According to DFT-r2SCAN, Ba4HgCdSn2 [R-3m] (remark: doubtful: the gap is so narrow that the bands may be crossed or inverted) has a calculated bandgap of 0.10 eV.
At the HSE06@PBE level, MoO6W [P4mm] shows a calculated bandgap of 1.81 eV.
According to PBE+D3(BJ), GaGeO6Si [P2] has a calculated bandgap of 0.00 eV.
At the DFT (LDA) level, NiZnInSb [P3m1] shows a calculated bandgap of 0.00 eV.
According to HSE06+D3(BJ), AlAs2Ga2Sb [Pm] has a calculated bandgap of 1.02 eV.
According to GW (G₀W₀@PBE), Sc2Al3BN6 [P3m1] has a calculated bandgap of 3.30 eV.
According to DFT-r2SCAN, SiTi [Cmmm] (ε_biax = +4.5% in the (001) plane, all other strains zero) has a calculated bandgap of 0.00 eV. As measured, unstrained SiTi (Pnma) has a band gap of 0 eV (metallic, no gap).
At the DFT-PBEsol level, Ba2Ca2Cu3HgO8 [P4/mmm] (under biaxial strain of -0.75% in the (100) plane) shows a calculated bandgap of 0.00 eV.
At the HSE06@PBE level, HfO8Zr3 [Pmm2] ([001] axis strained uniaxially by +2%) shows a calculated bandgap of 6.24 eV.
According to DFT-r2SCAN, F4LiMgRb [P4/mmm] (at 8 GPa) has a calculated bandgap of 6.73 eV.
At the mBJ level, K2NbO6Ta [P4/mmm] shows a calculated bandgap of 2.79 eV. Experimentally, KTa0.5Nb0.5O3 (alloy) has a band gap of 3.6 eV.
According to HSE06@PBE, Mo4S5Se3 [Pm] has a calculated bandgap of 1.17 eV.